Calculated properties

An O atom (bonded to 3 Ga; 2.90 Å from the defect) at an O vacancy holding one H (charge -1; as H on metal; the missing O was bonded to 3 Ga; nearest metals Ga at 2.0 Å, Ga at 2.0 Å, Ga at 2.6 Å, Ga at 2.7 Å and Ga at 3.0 Å) in amorphous Ga2O3 was studied in r2SCAN (remark: not checked against measurements; a learned potential made the glass; metals trap two of the electrons; without the cell's charged background, about 0.2 eV higher per unit of positive charge; with the core hole its sign may differ), where its ΔE_B(O 1s, initial state) with respect to the pristine-film O average equals 0.40 eV and its ΔE_B(O 1s, initial state) with respect to the same site in the defect-free cell equals -0.07 eV.
An O atom (bonded to 2 Ga and 1 Zn; 3.62 Å from the defect) at an O vacancy (charge 0; the missing O was bonded to 1 Ga and 3 Zn; nearest metals Ga at 1.4 Å, Zn at 2.0 Å, Zn at 2.4 Å, Zn at 2.5 Å and Ga at 3.4 Å) in a-GaZnO (Ga:Zn = 1:2) was studied in r2SCAN (remark: not checked against measurements; a learned potential made the glass; includes a lasting rearrangement of the glass; with the core hole its sign may differ), where its ΔE_B(O 1s, initial state) with respect to the pristine-film O average equals 0.03 eV and its ΔE_B(O 1s, initial state) with respect to the same site in the defect-free cell equals -0.08 eV.
Within r2SCAN, an O atom (bonded to 3 Ga; 3.88 Å from the defect) at interstitial H (charge +1; as a hydroxyl; nearest metals Ga at 2.4 Å, Ga at 2.5 Å, Ga at 2.9 Å, Ga at 3.1 Å and Zn at 3.3 Å) in a-GaZnO (Ga:Zn = 5:1) (remark: not checked against measurements; a learned potential made the glass; without the cell's charged background, about 0.2 eV higher per unit of positive charge; with the core hole its sign may differ) is found to have a ΔE_B(O 1s, initial state) with respect to the pristine-film O average of -0.09 eV and a ΔE_B(O 1s, initial state) with respect to the same site in the defect-free cell of 0.02 eV.
Within r2SCAN, an O atom (bonded to 2 Ga and 1 Zn; to 2 Ga and 2 Zn without the defect; 3.59 Å from the defect) at an O vacancy with one H 2.5 Å away (charge -1; as H on metal; the missing O was bonded to 2 Ga and 2 Zn; the metals nearest to the vacant site are Zn at 1.6 Å, Ga at 2.1 Å, Ga at 2.2 Å, Zn at 2.4 Å and Ga at 3.6 Å) in a-GaZnO (Ga:Zn = 2:1) (remark: not checked against measurements; a learned potential made the glass; metals trap two of the electrons; without the cell's charged background, about 0.2 eV higher per unit of positive charge; with the core hole its sign may differ) is found to have a ΔE_B(O 1s, initial state) with respect to the pristine-film O average of -0.83 eV and a ΔE_B(O 1s, initial state) with respect to the same site in the defect-free cell of -0.56 eV.
An O atom (bonded to 1 In, 1 Ga and 1 Zn; 3.98 Å from the defect) at interstitial H (charge +1; as a hydroxyl; nearest metals Zn at 2.4 Å, In at 2.7 Å, In at 2.7 Å, Zn at 2.9 Å and Zn at 3.0 Å) in non-crystalline In–Ga–Zn oxide with [In]:[Ga]:[Zn] = 2:1:3 was studied in r2SCAN (remark: not checked against measurements; a learned potential made the glass; without the cell's charged background, about 0.2 eV higher per unit of positive charge; with the core hole its sign may differ), where its ΔE_B(O 1s, initial state) with respect to the pristine-film O average equals 0.10 eV and its ΔE_B(O 1s, initial state) with respect to the same site in the defect-free cell equals 0.04 eV.
An O atom (bonded to 2 Ga and 1 Zn; 4.00 Å from the defect) at interstitial H (charge +1; as a hydroxyl; nearest metals Ga at 2.4 Å, Zn at 2.7 Å, Ga at 2.8 Å, Zn at 2.8 Å and Ga at 3.4 Å) in a-GaZnO (Ga:Zn = 1:1) was studied in r2SCAN (remark: not checked against measurements; a learned potential made the glass; without the cell's charged background, about 0.2 eV higher per unit of positive charge; with the core hole its sign may differ), where its ΔE_B(O 1s, initial state) with respect to the pristine-film O average equals 0.18 eV and its ΔE_B(O 1s, initial state) with respect to the same site in the defect-free cell equals -0.03 eV.
Within r2SCAN, an O atom (bonded to 1 In and 2 Ga; 3.36 Å from the defect) at interstitial H (charge -1; as a hydroxyl; nearest metals Ga at 2.5 Å, Ga at 2.5 Å, Ga at 2.6 Å, Ga at 2.6 Å and Ga at 2.9 Å) in amorphous In-Ga oxide (In:Ga = 1:5) (remark: not checked against measurements; a learned potential made the glass; metals trap two of the electrons, and in HSE06 such forms are almost never as stable as charge +1; includes a lasting rearrangement of the glass; without the cell's charged background, about 0.2 eV higher per unit of positive charge; with the core hole its sign may differ) is found to have a ΔE_B(O 1s, initial state) with respect to the pristine-film O average of 0.24 eV and a ΔE_B(O 1s, initial state) with respect to the same site in the defect-free cell of -0.14 eV.
An O atom (bonded to 2 In and 2 Zn; 2.84 Å from the defect) at an O vacancy (charge 0; the missing O was bonded to 3 In and 1 Zn; nearest metals In at 2.0 Å, Zn at 2.4 Å, In at 2.5 Å, In at 2.5 Å and In at 3.0 Å) in amorphous In-Ga-Zn oxide (In:Ga:Zn = 1:3:6) was studied in r2SCAN (remark: not checked against measurements; a learned potential made the glass; it may ionize in a larger cell; with the core hole its sign may differ), where its ΔE_B(O 1s, initial state) with respect to the pristine-film O average equals -0.32 eV and its ΔE_B(O 1s, initial state) with respect to the same site in the defect-free cell equals 0.21 eV.
Within r2SCAN, an O atom (bonded to 1 In and 2 Ga; 3.56 Å from the defect) at interstitial H (charge +1; as a hydroxyl; nearest metals In at 2.5 Å, In at 2.6 Å, In at 2.7 Å, In at 2.7 Å and Ga at 3.2 Å) in a-InGaO (In:Ga = 2:1) (remark: not checked against measurements; a learned potential made the glass; without the cell's charged background, about 0.2 eV higher per unit of positive charge; with the core hole its sign may differ) is found to have a ΔE_B(O 1s, initial state) with respect to the pristine-film O average of 0.25 eV and a ΔE_B(O 1s, initial state) with respect to the same site in the defect-free cell of 0.17 eV.
Within r2SCAN, an O atom (bonded to 1 In and 3 Zn; 2.95 Å from the defect) at interstitial H (charge +1; as a hydroxyl; nearest metals Zn at 2.4 Å, In at 2.6 Å, In at 2.7 Å, In at 2.7 Å and Zn at 3.0 Å) in amorphous In-Zn oxide (In:Zn = 2:1) (remark: not checked against measurements; a learned potential made the glass; includes a lasting rearrangement of the glass; without the cell's charged background, about 0.2 eV higher per unit of positive charge; with the core hole its sign may differ) is found to have a ΔE_B(O 1s, initial state) with respect to the pristine-film O average of 0.03 eV and a ΔE_B(O 1s, initial state) with respect to the same site in the defect-free cell of 0.02 eV.
Within r2SCAN, an O atom (bonded to 1 In and 2 Ga; 3.60 Å from the defect) at two interstitial H from a split H2 (charge 0; as one H on metal and a hydroxyl; the metals nearest to either H are Zn at 1.6 Å, Ga at 2.5 Å, Zn at 2.5 Å, Ga at 3.2 Å and In at 3.7 Å) in a-InGaZnO4 (low density, 4.75 g/cc) (remark: not checked against measurements; a learned potential made the glass; with the core hole its sign may differ) is found to have a ΔE_B(O 1s, initial state) with respect to the pristine-film O average of 0.48 eV and a ΔE_B(O 1s, initial state) with respect to the same site in the defect-free cell of -0.08 eV.
Within r2SCAN, an O atom (bonded to 1 In and 3 Zn; 3.15 Å from the defect) at an O vacancy (charge 0; the missing O was bonded to 2 In and 2 Zn; nearest metals Zn at 1.5 Å, In at 1.9 Å, In at 2.0 Å, Zn at 2.9 Å and Zn at 3.5 Å) in amorphous In-Ga-Zn oxide (In:Ga:Zn = 5:1:3) (remark: not checked against measurements; a learned potential made the glass; the structure isn't a minimum in HSE06; with the core hole its sign may differ) is found to have a ΔE_B(O 1s, initial state) with respect to the pristine-film O average of -0.04 eV and a ΔE_B(O 1s, initial state) with respect to the same site in the defect-free cell of -0.01 eV.
Within r2SCAN, an O atom (bonded to 2 In and 1 Ga; 3.05 Å from the defect) at an O vacancy holding one H (charge +1; as H on metal; the missing O was bonded to 4 In; nearest metals In at 2.1 Å, In at 2.2 Å, In at 2.6 Å, In at 2.6 Å and In at 3.7 Å) in non-crystalline In–Ga–Zn oxide with [In]:[Ga]:[Zn] = 3:1:1 (remark: not checked against measurements; a learned potential made the glass; without the cell's charged background, about 0.2 eV higher per unit of positive charge; with the core hole its sign may differ) is found to have a ΔE_B(O 1s, initial state) with respect to the pristine-film O average of 0.07 eV and a ΔE_B(O 1s, initial state) with respect to the same site in the defect-free cell of 0.03 eV.
Within r2SCAN, an O atom (bonded to 3 Ga; 2.19 Å from the defect) at an O vacancy (charge +2; the missing O was bonded to 3 Ga; nearest metals Ga at 1.9 Å, Ga at 2.1 Å, Ga at 2.4 Å, Ga at 3.1 Å and In at 3.3 Å) in a-InGaO (In:Ga = 1:2) (remark: not checked against measurements; a learned potential made the glass; without the cell's charged background, about 0.2 eV higher per unit of positive charge; with the core hole its sign may differ) is found to have a ΔE_B(O 1s, initial state) with respect to the pristine-film O average of 0.95 eV and a ΔE_B(O 1s, initial state) with respect to the same site in the defect-free cell of 0.73 eV.
An O atom (bonded to 3 Ga; 3.45 Å from the defect) at interstitial H (charge -1; as a hydroxyl; nearest metals Ga at 2.4 Å, Ga at 2.6 Å, Zn at 2.7 Å, Ga at 2.8 Å and In at 3.0 Å) in amorphous In-Ga-Zn oxide (In:Ga:Zn = 1:4:1) was studied in r2SCAN (remark: not checked against measurements; a learned potential made the glass; it may ionize in a larger cell; metals trap two of the electrons, and in HSE06 such forms are almost never as stable as charge +1; without the cell's charged background, about 0.2 eV higher per unit of positive charge; with the core hole its sign may differ), where its ΔE_B(O 1s, initial state) with respect to the pristine-film O average equals 0.41 eV and its ΔE_B(O 1s, initial state) with respect to the same site in the defect-free cell equals 0.16 eV.
An O atom (bonded to 1 In, 1 Ga and 1 Zn; 3.34 Å from the defect) at an O vacancy (charge +2; the missing O was bonded to 2 In, 1 Ga and 1 Zn; nearest metals In at 2.1 Å, Zn at 2.3 Å, Ga at 2.5 Å, In at 2.7 Å and In at 3.4 Å) in amorphous In-Ga-Zn oxide (In:Ga:Zn = 4:2:3) was studied in r2SCAN (remark: not checked against measurements; a learned potential made the glass; without the cell's charged background, about 0.2 eV higher per unit of positive charge; with the core hole its sign may differ), where its ΔE_B(O 1s, initial state) with respect to the pristine-film O average equals -0.11 eV and its ΔE_B(O 1s, initial state) with respect to the same site in the defect-free cell equals 0.14 eV.